HSE06 predicts that cubic Mo$_{6}$AlPt (space group Pm$\bar{3}$, No. 200) (m/n superlattice, m = 1, n = 1) has a calculated energy gap of 0.00 eV.

HSEsol predicts that purple gold (AuAl$_{2}$) has a calculated energy gap of 0.00 eV. As measured, AuAl2 (Fm-3m) has a band gap of 0 eV (a metal, no gap).

r2SCAN+D4 predicts that tetragonal Ba$_{4}$CuAuAs$_{2}$ (space group P4/mmm, No. 123) (m/n superlattice, m = 1, n = 1) has a calculated energy gap of 0.59 eV.

HSE06 predicts that orthorhombic Sc$_{3}$Ru$_{2}$Fe (space group Cmmm, No. 65) has a calculated energy gap of 0.00 eV.

PBE0@PBE gives a sheet of HfSSe (two layers, parallel, Se over Hf) a calculated energy gap of 2.20 eV.

HSE06+D3(BJ) gives TaWS4 (space group R3m) (1 + 1 superlattice) a calculated energy gap of 0.00 eV.

PBEsol predicts that AgGaSe2 (space group P-4m2) has a calculated energy gap of 0.00 eV. In the lab, AgGaSe2 (I-42d) shows a band gap of 1.8 eV.

PBEsol+DMFT predicts that tetragonal Fe$_{2}$ZnSi (space group P4/mmm, No. 123) has a calculated energy gap of 0.00 eV.

SG4 predicts that tetragonal MgAs$_{2}$ (space group I4$_{1}$22, No. 98) has a calculated energy gap of 0.69 eV.

HSE06 predicts that monoclinic WBC (space group P2/c, No. 13) (m/n superlattice, m = 2, n = 2) has a calculated energy gap of 0.00 eV.

DD-PBE0 predicts that orthorhombic Cd$_{2}$TaN$_{3}$ (space group Cmc2$_{1}$, No. 36) has a calculated energy gap of 2.18 eV.

v2-sregTM predicts that hexagonal Zr$_{6}$MnInBi (space group P$\bar{6}$, No. 174) has a calculated energy gap of 0.00 eV.

HSE06 gives orthorhombic MgGeSbAs (space group I2$_{1}$2$_{1}$2$_{1}$, No. 24) (m/n superlattice, m = 3, n = 3) a calculated energy gap of 1.11 eV.

BLYP predicts that orthorhombic Zr$_{2}$Co$_{2}$Ni (space group Immm, No. 71) has a calculated energy gap of 0.00 eV.

PBEsol predicts that LaCuSi (space group P63/mmc) has a calculated energy gap of 0.00 eV.

HISS+SOC predicts that tetragonal YNi$_{2}$B$_{2}$C (yttrium nickel borocarbide) (space group I4/mmm, No. 139) has a calculated energy gap of 0.00 eV. In experiments on it, the band gap is 0 eV (a metal, no gap).

HSEsol predicts that tetragonal HfFeIr$_{2}$Co$_{2}$AlGa (space group P$\bar{4}$m2, No. 115) (m/n superlattice, m = 1, n = 1) has a calculated energy gap of 0.00 eV.

PBEsol gives orthorhombic Sr$_{2}$LiAgIn$_{4}$Sn$_{2}$ (space group Aem2, No. 39) (m/n superlattice, m = 2, n = 2) a calculated energy gap of 0.00 eV.

PBEsol predicts that tetragonal Cd$_{4}$Ag (space group I4/m, No. 87) has a calculated energy gap of 0.00 eV.

PBEsol+SOC gives MnCoNi2 (space group P4/mmm) a calculated energy gap of 0.00 eV.

HSE06 gives orthorhombic Co$_{4}$Ni$_{4}$N (space group Pmm2, No. 25) (m/n superlattice, m = 2, n = 2) a calculated energy gap of 0.00 eV.

BEEF-vdW predicts that orthorhombic AgAuCu$_{4}$ (space group Amm2, No. 38) (m/n superlattice, m = 1, n = 1) has a calculated energy gap of 0.00 eV.

HSE06 predicts that Hf2ZrScNb4 (space group Cmm2) (1 + 1 superlattice) has a calculated energy gap of 0.00 eV.

HSE06 gives Pd3Cu2Sb (space group Cmmm) a calculated energy gap of 0.00 eV.

PBEsol+D3(BJ) predicts that perovskite potassium zinc fluoride (space group Pm$\bar{3}$m, No. 221) has a calculated energy gap of 3.66 eV.

LDA predicts that rhombohedral IrPtAl$_{2}$ (space group R$\bar{3}$m, No. 166) (m/n superlattice, m = 2, n = 2) has a calculated energy gap of 0.00 eV.

HSE06+D3 gives monoclinic ordered GaBiSe$_{0.5}$S$_{0.5}$ (space group P2/m, No. 10) (m/n superlattice, m = 2, n = 2) a calculated energy gap of 0.77 eV.

HSE06 gives AlB2-type yttrium diboride a calculated energy gap of 0.00 eV. Experiment gives it a band gap of 0 eV (metallic, no gap).

LDA gives ZnSiSbAs (space group I212121) (1 + 1 superlattice) a calculated energy gap of 0.25 eV.

HSE06 predicts that monoclinic CoPdPt$_{6}$Si$_{2}$Ge$_{2}$ (space group Pm, No. 6) (m/n superlattice, m = 1, n = 1) has a calculated energy gap of 0.00 eV.

RS-DDH gives tetragonal CdGeN$_{2}$ (cadmium germanium nitride) (space group I$\bar{4}$2d, No. 122) a calculated energy gap of 1.98 eV.

HSE06 gives rhombohedral NaSmTe$_{2}$ (space group R$\bar{3}$m, No. 166) (remark: doubtful) a calculated energy gap of 0.34 eV.